Computed values

[DFT-r2SCAN] NiAs-type CoSb: total DOS at the Fermi energy = 0.489 per eV per atom
[r²SCAN+rVV10] orthorhombic Bi4Pb3Pd3 (Immm), no spin: total DOS at the Fermi energy = 0.455 per eV per atom
[DFT-r2SCAN] LiTa6Nb12C15S6 (P31m): total DOS at the Fermi energy = 0.12 per eV per atom
[DFT-r2SCAN] orthorhombic Si2TcW7 (Pmma): total DOS at the Fermi energy = 0.42 per eV per atom
[r²SCAN+rVV10] monoclinic Sc5Se2Te6 (C2/m): total DOS at the Fermi energy = 0.284 per eV per atom
[DFT-r2SCAN] trigonal C2Ge2Zr3 (P-3m1): total DOS at the Fermi energy = 0.21 per eV per atom
[DFT-r2SCAN] orthorhombic Mo3N4W (Cmc21): total DOS at the Fermi energy = 0.31 per eV per atom
[DFT-r2SCAN] monoclinic Ca7Co4N12Na5 (C2): total DOS at the Fermi energy = 0.168 per eV per atom
[DFT-r2SCAN] Ta4Ir5Ga (P2/m): total DOS at the Fermi energy = 0.60 per eV per atom
[DFT-r2SCAN] monoclinic Cs3O18Rb2Ti8 (Pm): total DOS at the Fermi energy = 0.166 per eV per atom
[r²SCAN+rVV10] triclinic AuPt7Sb16 (P-1): total DOS at the Fermi energy = 0.19 per eV per atom
[r²SCAN+rVV10] hexagonal Bi3Sc3Zr2 (P63/mcm): total DOS at the Fermi energy = 0.45 per eV per atom
[r²SCAN+U] triclinic Ag23AuF48KNi7 (P-1): total DOS at the Fermi energy = 0.249 per eV per atom
[DFT-r2SCAN] hexagonal Al2B4C4Ta3Ti5 (P63/mmc): total DOS at the Fermi energy = 0.209 per eV per atom